DFT results

Compound, System, Theory, Remark, "Relaxation energy (charge +2, from the geometry of charge +1) [eV]", "Relaxation energy (charge +1, from the geometry of charge +2) [eV]"
α-Al₂O₃, "defect pair of an oxygen vacancy and carbon on the aluminum site, net spin 1 μB at charge +2 and 0 μB at charge +1", HSE06 hybrid DFT, one charge is never the lowest (negative U); a lower electronic state was found; such values missed their lab check, 2.47, 3.24